First-principles data

The reaction HfCp(NMe2)3 → C11H22HfN3* + H* (by C-H scission; HfCp(NMe2)3 = (cyclopentadienyl)tris(dimethylamido)hafnium) at a full inhibitor layer of methanesulfonic acid (bound by MeSO3H → CH3SO3* + ½ H2; 5.7 per nm²), less one molecule per cell, on bare Ru(0001) surface (1.57 nm² cell) was studied in rev-vdW-DF2//r2SCAN+rVV10 (remark: not checked against measurements; a product has no bond to the surface, and might desorb; the inhibitors move aside, over an unknown barrier), where its reaction energy to the adsorbed products, relative to the separated reactants equals -0.84 eV.
The reaction Mo(PhEt)2 → C16H19Mo* + H* (by C-H scission; Mo(PhEt)2 = bis(ethylbenzene)molybdenum) at a full inhibitor layer of aniline (bound by aniline → C6H6N* + ½ H2; 2.6 per nm²) on bare Mo(110) surface (1.54 nm² cell) was studied in rev-vdW-DF2//r2SCAN+rVV10 (remark: not checked against measurements; a spectator ligand has slipped on or left its metal; a structure isn't fully relaxed; other bonds change too; the inhibitors move aside, over an unknown barrier), where its reaction energy to the adsorbed products, relative to the separated reactants equals 0.17 eV.